Computed values

r2SCAN+rVV10 gives Tl2TeBr6 (No. 87) a density of 5.79 g cm⁻³, an energy above the lowest-energy combination of other phases of -37 meV/atom and an E_coh per atom of 2.47 eV atom⁻¹.